DFT results

Li₂ZnGeSe₄ in #7 by r2SCAN + SOC => Δ_SO 0.38 eV, spin-splitting energy ΔE (VB) 0.00 meV, valence-band spin-splitting constant 0.10 eV Å, SOC-induced conduction-band spin splitting 14 meV
IrNb4S8 in P63/mmc by DFT (r2SCAN) => plasma frequency 1.77 eV, RMS Fermi velocity 2.99 ×10⁵ m/s, λ × ρ_0 50.4 ×10⁻¹⁶ Ω m², smallest principal plasma frequency 1.76 eV, maximum plasma frequency 1.77 eV, resistivity scaling figure of merit ρλ for the best axis 46.5 ×10⁻¹⁶ Ω m²